Computed values

formula; symmetry; system; theory; average volume per atom [A^3/atom]
O (oxygen); R-3m; at 1.5 GPa; rev-vdW-DF2; 15.0